Task: estimate the PBEsol result for NbCo4Al5 (space group P4/mmm, #123).
Answer: N(E) within ~0.4 eV of EF 0.518 states/eV per atom